Calculated properties

SevenNet-l3i5 (machine-learned potential) gives Mn4P2Sc [P42/mnm] a bulk modulus B0 of 194 GPa.